{"formula": "CeFe2B2C", "sg": "I4/mmm", "xc": "DFT-r2SCAN", "bulk modulus [GPa]": 143}
{"formula": "Li3Sc2Nb2C3", "sg": "P-3m1", "xc": "DFT-r2SCAN", "bulk modulus [GPa]": 53}
{"formula": "FeTiN2", "sg": "P6_3/mmc", "xc": "DFT-r2SCAN", "bulk modulus [GPa]": 254}
{"formula": "EuAl3B", "sg": "Pm-3m", "xc": "DFT-r2SCAN", "bulk modulus [GPa]": 65}
{"formula": "gersdorffite (nickel arsenic sulfide)", "sg": "P2_13", "case": "no spin", "xc": "DFT-r2SCAN", "bulk modulus [GPa]": 118}
{"formula": "NiPt3S4", "sg": "P4_2/m", "xc": "DFT-r2SCAN", "bulk modulus [GPa]": 157}
{"formula": "WRh3", "sg": "P6_3/mmc", "xc": "DFT-r2SCAN", "bulk modulus [GPa]": 313}
{"formula": "EuZn2P2", "sg": "P-3m1", "xc": "DFT-r2SCAN", "bulk modulus [GPa]": 72}